When P_N (6-fold site) in VBa₂N₃ in Cmcm (substitution level 1/18) is calculated with r²SCAN, the average bond length at the dopant site (2 nearest neighbors) is 2.352 angstrom and the per-atom volume change ΔV/V0 is 1.664 %. We ran r²SCAN on S_O in Ba₂FeNbO₆ (barium iron niobate) in Fm-3m (substitution level 1/24) (remark: not the ground state) and found that its average bond length at the dopant site (2 nearest neighbors) is 2.364 angstrom and its per-atom volume change ΔV/V0 is 4.959 %. We ran HSE06 on As_Se in VAgK₂Se₄ in Fddd (substitution level 1/16) and found that its average bond length at the dopant site (2 nearest neighbors) is 2.440 angstrom and its per-atom volume change ΔV/V0 is 0.578 %. When S_O in Ba₂YbNbO₆ (barium ytterbium niobate) in Fm-3m (substitution level 1/18) is calculated with r²SCAN, the average bond length at the dopant site (2 nearest neighbors) is 2.493 angstrom and the per-atom volume change ΔV/V0 is 3.800 %. When Br_O in β-cristobalite silica in I-42d (substitution level 1/16) is calculated with HSE06, the average bond length at the dopant site (2 nearest neighbors) is 2.406 angstrom and the per-atom volume change ΔV/V0 is 7.279 %. We ran r²SCAN on Se substituting for O (6-fold site) in Ba4Ir2O9 in P-3m1 (1 in 18) (remark: doubtful) and found that its average bond length at the dopant site (2 nearest neighbors) is 2.474 angstrom and its per-atom volume change ΔV/V0 is 1.541 %. We ran r2SCAN+D3(BJ) on Bi_Hg in orthorhombic mercuric oxide (dopant: Bi, 12.5%) (remark: doubtful) and found that its average bond length at the dopant site (2 nearest neighbors) is 2.208 angstrom. When Al_O in Ru₂SrO₆ in P-31m (dopant: Al, 16.7%) is calculated with r²SCAN, the average bond length at the dopant site (2 nearest neighbors) is 1.807 angstrom and the per-atom volume change ΔV/V0 is -0.037 %.